Q: What does MN12-SX give for tetragonal silicon(IV) sulfide ([100] axis strained by +1%, remaining dimensions unchanged)?
A: The calculated smallest direct gap is 4.345 eV.

Task: estimate the MACE-MPA-0 (machine-learned potential) result for Ge2Si3C2 in R3m.
Answer: elastic constant C44 43.78 GPa, Poisson's ratio (Hill average) 0.319, Vickers hardness (empirical estimate) 7.316 GPa, longitudinal speed of sound in a polycrystal 6.739 km/s, transverse speed of sound in a polycrystal 3.476 km/s and elastic Debye temperature 469.9 K

Task: estimate the WC result for Cu1 Ni1 Rh1 Ta1 in I-4m2.
Answer: density of states within about 0.2 eV of the Fermi level 0.461 states/eV per atom and mean Fermi velocity 4.639 10⁵ m/s

Q: What does SCAN+rVV10 give for KCdSbBr5Cl in P1 (remark: doubtful: it includes the strain energy of another functional's geometry)?
A: The formation energy is -1.26 eV per atom.

Task: estimate the PBEsol result for C3 Hf1 Si2 in P3m1.
Answer: volume 12.0 Å³ per atom

Task: estimate the rSCAN result for B4 Bi1 P1 Sb2 in R3m (remark: doubtful: it includes the strain energy of another functional's geometry).
Answer: formation energy 0.39 eV per atom

Q: What does DD-PBE0 give for B4 magnesium selenide?
A: The calculated band gap is 4.07 eV.
As measured, MgSe (zinc blende, F-43m) has a band gap of 4.05 eV (300 K).

Task: estimate the SCAN+rVV10 result for Al5 As1 Ga1 P5 in Cm (under biaxial strain of +2% in the (001) plane).
Answer: volume 21.3 Å³ per atom

Q: What does PBEsol give for half-Heusler TiPdGe?
A: The static dielectric constant is 26.3.

Task: estimate the HISS result for RhSn2 in Fm-3m (+2% biaxial strain in the (001) plane).
Answer: calculated band gap 0.00 eV
Measurements on unstrained RhSn2 (C16, I4/mcm) find a band gap of 0 eV (a metal, no gap).

Task: estimate the r2SCAN+SOC result for iron palladium (FePd) in I41/amd.
Answer: density of states within about 0.2 eV of the Fermi level 0.913 states/eV per atom, largest spin moment on one atom 3.230 μB and largest orbital moment on one atom, in size 0.048 μB
In the lab, FePd (CuAuI type, P4/mmm) shows an ordered moment of 2.85 μB (for Fe).

Task: estimate the HSE06 result for dititanium nitride (Ti2N) in P63/mmc.
Answer: calculated band gap 0.00 eV

Q: What does LDA give for Ag1 Bi1 S4 Sn1 in Imma (remark: doubtful: it includes the strain energy of another functional's geometry)?
A: The formation energy is -0.39 eV per atom.

Q: What does EAM (force field) give for Au3 Pd2 in Immm?
A: The lowest optical phonon at the zone centre (negative if imaginary) is 47.27 cm⁻¹.

Task: estimate the HSE06 result for Cd2 In1 O8 Sc3 in R-3m (biaxially strained by -3.6% in the (0001) plane, cell otherwise fixed).
Answer: calculated band gap 4.31 eV

Q: What does r2SCAN-L give for CsSnTeS2 in P1?
A: The volume is 36.7 Å³ per atom.

Task: estimate the BEEF-vdW result for Ca1 F6 Rb2 Zn1 in Fm-3m.
Answer: volume 17.0 Å³ per atom

Q: What does PBEsol give for BaSrPb4Te6 in C2/m?
A: The lowest optical phonon at the zone centre (negative if imaginary) is 33.10 cm⁻¹.

Q: What does r2SCAN+rVV10 give for Pd1 Se1 Te1 in P21/c ([010] axis strained uniaxially by +1.6%)?
A: The calculated band gap is 0.00 eV.

Q: What does r2SCAN+D3(BJ) give for alpha-krypton(II) fluoride (under 8 GPa) (remark: without LO-TO splitting)?
A: The highest zone-center phonon is 514 cm⁻¹.

Task: estimate the r2SCAN result for Ga1 In1 Ti4 in C2/m (remark: doubtful: it relaxed to a cell whose proportions differ from the given one's by over 8%).
Answer: calculated band gap 0.00 eV

Task: estimate the r2SCAN result for As1 Hf2 Mg2 P3 in Pm (under 3 GPa).
Answer: lattice constant a 6.458 Å, lattice constant b 3.724 Å, lattice constant c 6.547 Å, density 6.401 g/cm³, mean distance to the nearest neighbour 2.622 Å and shortest distance from Mg to its first shell of neighbours 2.630 Å

Task: estimate the rVV10 result for Mo1 Se3 Te1 Zr1 in P3m1 (under 2 GPa) (remark: without LO-TO splitting).
Answer: highest zone-center phonon 312 cm⁻¹

Q: What does HSE06 give for N6 Zn1 in C2?
A: The volume is 15.1 Å³ per atom.

Task: estimate the HSEsol result for zirconium(IV) telluride (ZrTe2) in R-3m (under 3 GPa).
Answer: density of states within about 0.2 eV of the Fermi level 0.205 states/eV per atom and mean Fermi velocity 5.890 10⁵ m/s

Q: What does r2SCAN give for Ag1 Au4 Zr1 in F-43m?
A: The calculated band gap is 0.00 eV.

Task: estimate the r2SCAN result for HfTiOS in R3m.
Answer: resistivity times mean free path, ρλ (in the basal plane) 11.48 10⁻¹⁶ Ω m² and resistivity times mean free path, ρλ (along c) 19.50 10⁻¹⁶ Ω m²

Q: What does PBEsol give for Se1 Zr1 in Cmcm?
A: The volume is 19.3 Å³ per atom.

Q: What does OFR2 give for Pt3 W1 in Pm-3m?
A: The density of states within about 0.2 eV of the Fermi level is 1.591 states/eV per atom and the mean Fermi velocity is 2.883 10⁵ m/s.

Q: What does AM05 give for WMoPt2Al4 in Pmmm?
A: The formation energy is -0.36 eV per atom.

Q: What does PET-OMat-S (machine-learned potential) give for Al1 As3 In3 Sb1 in Pm?
A: The shear modulus (Hill average) is 23.48 GPa, the Young's modulus (Hill average) is 60.41 GPa, the Poisson's ratio (Hill average) is 0.287, the Vickers hardness (empirical estimate) is 3.545 GPa, the longitudinal speed of sound in a polycrystal is 3.947 km/s and the transverse speed of sound in a polycrystal is 2.159 km/s.

Task: estimate the PBEsol result for Ge2 S4 Sn1 in C2/m.
Answer: volume 21.8 Å³ per atom